Relaxed structures from a DFT study of F on N's site next to P on N's site in GaN (P63mc)

They can include metastable forms, forms that only their symmetry keeps from distorting, and reference structures, such as a clean host or a free molecule. Many lattices were held, and may come from another functional. Learned potentials proposed many of the starting structures, and made any amorphous part.

A supercell with the defect (1 F, 36 Ga, 34 N and 1 P atoms, charge +2), relaxed in r2SCAN:
72
Lattice="-7.9599 2.7574 5.1846 7.9599 -2.7574 5.1846 4.7759 8.2721 5.1846" pbc="T T T"
N 0.007 1.855 1.939
Ga 1.602 0.957 2.505
Ga -1.538 0.929 2.593
N 1.598 0.991 4.441
N 6.385 -1.838 4.541
N -1.559 0.916 4.548
N -3.174 3.689 4.53
N -0.001 3.682 4.542
N 3.169 3.678 4.547
N 4.772 0.917 4.551
Ga 4.813 -0.917 5.18
Ga 6.363 1.834 5.194
Ga -3.158 1.878 5.194
Ga 0.02 1.856 5.193
Ga 3.2 1.859 5.187
Ga -1.578 4.583 5.189
Ga 1.583 4.593 5.194
Ga 4.765 4.551 5.18
Ga 3.137 7.373 5.183
N 4.849 -0.928 7.133
N 6.36 1.844 7.141
N -3.152 1.854 7.125
N -0.027 1.911 7.134
N 3.218 1.893 7.133
N -4.754 4.583 7.117
N -1.609 4.625 7.131
N 1.6 4.582 7.14
N 4.782 4.591 7.144
N 7.926 4.573 7.126
N 0.038 7.296 7.143
N 6.396 7.362 7.115
N 3.175 7.363 7.151
Ga 4.787 6.441 7.456
Ga 8.013 6.412 7.689
Ga -1.575 0.944 7.789
Ga 4.777 0.916 7.766
Ga 7.941 0.922 7.78
Ga 1.59 1.144 7.839
Ga 9.471 3.648 7.803
Ga -3.173 3.683 7.784
Ga -0.025 3.731 7.779
Ga 3.192 3.704 7.776
Ga 6.357 3.667 7.782
Ga -4.833 6.38 7.796
Ga -1.586 6.442 7.789
Ga 1.613 6.39 7.777
Ga 0.197 9.082 7.849
F 4.719 6.404 9.626
N 8.032 6.398 9.626
N -0.007 3.692 9.727
N 3.172 3.69 9.725
N 6.366 3.698 9.737
N 9.533 3.67 9.74
N -1.603 6.428 9.726
N 1.59 6.414 9.728
N 1.594 0.963 9.766
N -3.224 9.172 9.806
N 0.053 9.17 9.78
Ga 6.587 7.475 10.128
Ga -1.572 10.12 10.292
Ga 3.2 1.83 10.371
Ga -0.011 1.863 10.373
Ga 1.574 4.583 10.392
Ga 7.962 4.601 10.385
Ga -0.031 7.324 10.377
Ga 4.763 4.378 10.46
Ga 2.974 7.463 10.458
N 4.717 4.534 12.345
N 1.576 4.584 12.332
P 6.321 7.324 12.285
N 3.081 7.352 12.346
Ga 4.538 6.312 13.06

A supercell with the defect (1 F, 36 Ga, 34 N and 1 P atoms, charge +2), relaxed in HSE06:
72
Lattice="-7.9599 2.7574 5.1846 7.9599 -2.7574 5.1846 4.7759 8.2721 5.1846" pbc="T T T"
N 0.007 1.854 1.941
Ga 1.601 0.956 2.505
Ga -1.538 0.929 2.592
N 1.6 0.99 4.442
N 6.386 -1.837 4.541
N -1.561 0.915 4.55
N -3.175 3.689 4.532
N -0.001 3.681 4.543
N 3.169 3.679 4.547
N 4.772 0.917 4.552
Ga 4.816 -0.917 5.181
Ga 6.363 1.834 5.193
Ga -3.159 1.879 5.194
Ga 0.02 1.854 5.193
Ga 3.201 1.861 5.187
Ga -1.577 4.58 5.189
Ga 1.583 4.593 5.194
Ga 4.764 4.55 5.177
Ga 3.135 7.374 5.179
N 4.849 -0.928 7.135
N 6.36 1.844 7.142
N -3.153 1.853 7.125
N -0.027 1.912 7.135
N 3.218 1.895 7.134
N -4.756 4.583 7.118
N -1.608 4.624 7.132
N 1.601 4.583 7.141
N 4.782 4.592 7.142
N 7.925 4.574 7.126
N 0.039 7.296 7.144
N 3.176 7.363 7.149
N 6.394 7.361 7.114
Ga 4.786 6.441 7.443
Ga 8.012 6.413 7.688
Ga -1.575 0.945 7.789
Ga 4.776 0.917 7.767
Ga 7.941 0.922 7.78
Ga 1.59 1.15 7.841
Ga 9.47 3.649 7.802
Ga -3.174 3.683 7.783
Ga -0.025 3.731 7.779
Ga 3.193 3.706 7.775
Ga 6.356 3.667 7.78
Ga -4.834 6.38 7.796
Ga -1.585 6.441 7.789
Ga 1.613 6.391 7.776
Ga 0.201 9.08 7.85
F 4.721 6.403 9.627
N 8.032 6.399 9.627
N -0.006 3.693 9.728
N 3.173 3.689 9.727
N 6.365 3.696 9.738
N 9.531 3.67 9.74
N -1.603 6.428 9.727
N 1.589 6.417 9.729
N 1.594 0.964 9.766
N -3.225 9.171 9.805
N 0.053 9.169 9.78
Ga 6.596 7.48 10.127
Ga -1.572 10.121 10.287
Ga 3.198 1.828 10.372
Ga -0.01 1.864 10.374
Ga 1.575 4.584 10.391
Ga 7.961 4.6 10.384
Ga -0.033 7.325 10.377
Ga 4.763 4.367 10.464
Ga 2.966 7.467 10.46
N 4.716 4.532 12.345
N 1.576 4.585 12.332
P 6.322 7.325 12.288
N 3.08 7.352 12.345
Ga 4.534 6.309 13.059

A supercell with the defect (1 F, 36 Ga, 34 N and 1 P atoms, charge +2), relaxed in PBEsol:
72
Lattice="-7.9599 2.7574 5.1846 7.9599 -2.7574 5.1846 4.7759 8.2721 5.1846" pbc="T T T"
N 0.008 1.855 1.94
Ga 1.602 0.956 2.504
Ga -1.537 0.929 2.593
N 1.599 0.993 4.44
N 6.386 -1.837 4.541
N -1.56 0.917 4.548
N -3.174 3.688 4.53
N -0.001 3.681 4.543
N 3.169 3.678 4.548
N 4.772 0.917 4.551
Ga 4.814 -0.917 5.182
Ga 6.363 1.834 5.194
Ga -3.159 1.877 5.195
Ga 0.02 1.854 5.194
Ga 3.201 1.859 5.188
Ga -1.578 4.58 5.19
Ga 1.583 4.592 5.195
Ga 4.764 4.551 5.179
Ga 3.135 7.373 5.181
N 4.85 -0.927 7.133
N 6.36 1.843 7.141
N -3.152 1.855 7.125
N -0.027 1.912 7.134
N 3.219 1.894 7.133
N -4.754 4.582 7.117
N -1.609 4.625 7.132
N 1.601 4.581 7.14
N 4.782 4.591 7.142
N 7.924 4.573 7.126
N 0.038 7.296 7.143
N 3.175 7.364 7.149
N 6.397 7.363 7.11
Ga 4.788 6.442 7.449
Ga 8.013 6.413 7.688
Ga -1.574 0.944 7.79
Ga 4.777 0.917 7.767
Ga 7.941 0.923 7.781
Ga 1.591 1.15 7.84
Ga 9.469 3.649 7.804
Ga -3.173 3.683 7.784
Ga -0.025 3.731 7.78
Ga 3.193 3.706 7.776
Ga 6.356 3.667 7.782
Ga -4.834 6.379 7.797
Ga -1.586 6.442 7.79
Ga 1.613 6.39 7.776
Ga 0.201 9.081 7.849
F 4.718 6.402 9.626
N 8.034 6.397 9.625
N -0.007 3.692 9.727
N 3.171 3.689 9.725
N 6.367 3.695 9.737
N 9.531 3.67 9.74
N -1.603 6.428 9.726
N 1.588 6.414 9.726
N 1.594 0.965 9.766
N -3.225 9.172 9.804
N 0.054 9.169 9.779
Ga 6.593 7.478 10.13
Ga -1.572 10.12 10.285
Ga 3.2 1.829 10.372
Ga -0.011 1.864 10.375
Ga 1.574 4.583 10.392
Ga 7.961 4.601 10.385
Ga -0.032 7.324 10.378
Ga 4.763 4.371 10.462
Ga 2.969 7.465 10.459
N 4.717 4.532 12.347
N 1.576 4.584 12.332
P 6.321 7.325 12.29
N 3.079 7.354 12.346
Ga 4.532 6.309 13.058

A supercell with the defect (1 F, 36 Ga, 34 N and 1 P atoms, charge +2), relaxed in RPBE:
72
Lattice="-7.9599 2.7574 5.1846 7.9599 -2.7574 5.1846 4.7759 8.2721 5.1846" pbc="T T T"
N 0.007 1.856 1.938
Ga 1.602 0.957 2.501
Ga -1.537 0.93 2.594
N 1.596 0.993 4.439
N 6.385 -1.838 4.541
N -1.557 0.916 4.547
N -3.173 3.69 4.528
N -0.001 3.681 4.543
N 3.168 3.678 4.549
N 4.771 0.917 4.551
Ga 4.811 -0.917 5.181
Ga 6.362 1.833 5.194
Ga -3.155 1.879 5.193
Ga 0.021 1.854 5.196
Ga 3.198 1.857 5.188
Ga 4.765 4.548 5.182
Ga -1.578 4.583 5.189
Ga 1.582 4.592 5.195
Ga 3.133 7.375 5.184
N 4.848 -0.926 7.132
N 6.36 1.844 7.141
N -3.149 1.855 7.125
N -0.027 1.911 7.134
N 3.219 1.892 7.133
N -4.752 4.582 7.116
N -1.61 4.627 7.131
N 1.6 4.58 7.139
N 4.782 4.59 7.147
N 7.924 4.573 7.124
N 0.037 7.296 7.144
N 6.4 7.363 7.112
N 3.173 7.365 7.153
Ga 4.79 6.443 7.443
Ga 8.015 6.412 7.684
Ga -1.572 0.943 7.79
Ga 4.775 0.916 7.765
Ga 7.94 0.923 7.781
Ga 1.591 1.143 7.838
Ga 9.469 3.648 7.805
Ga -3.172 3.683 7.784
Ga -0.026 3.733 7.78
Ga 3.192 3.705 7.777
Ga 6.357 3.667 7.783
Ga -4.835 6.379 7.798
Ga -1.587 6.445 7.789
Ga 1.613 6.39 7.777
Ga 0.197 9.084 7.848
F 4.717 6.403 9.63
N 8.033 6.394 9.624
N -0.007 3.693 9.727
N 3.171 3.691 9.725
N 6.367 3.699 9.737
N 9.531 3.67 9.741
N -1.603 6.427 9.726
N 1.591 6.412 9.727
N 1.594 0.963 9.765
N -3.224 9.172 9.812
N 0.055 9.169 9.78
Ga 6.588 7.474 10.127
Ga -1.57 10.121 10.282
Ga 3.201 1.83 10.37
Ga -0.012 1.864 10.373
Ga 1.574 4.582 10.394
Ga 7.96 4.602 10.388
Ga -0.03 7.323 10.376
Ga 4.763 4.377 10.463
Ga 2.974 7.463 10.459
N 4.717 4.535 12.348
N 1.577 4.585 12.333
P 6.317 7.321 12.286
N 3.081 7.353 12.348
Ga 4.533 6.31 13.065
